Task: estimate the r2SCAN+rVV10 result for La5Ge3N in #140.
Answer: bulk modulus B 45 GPa

Task: estimate the r2SCAN+rVV10 result for CuGe3S8F48 in #12.
Answer: bulk modulus B 19 GPa

Q: What does r2SCAN+rVV10 give for MnW17Se36 in #38?
A: The bulk modulus B is 51 GPa.

Q: What does DFT (r2SCAN) give for LuIr2Si in #141?
A: The bulk modulus B is 194 GPa.

Q: What does DFT (r2SCAN) give for Sr3AlO in Pm-3m?
A: The bulk modulus B is 43 GPa.

Task: estimate the r2SCAN+rVV10 result for Pd4Zn in #166.
Answer: bulk modulus B 182 GPa

Q: What does DFT (r2SCAN) give for SrCu2Ga3 in #63?
A: The bulk modulus B is 79 GPa.

Task: estimate the r2SCAN+D4 result for B16PoSe15 in #8.
Answer: bulk modulus B 47 GPa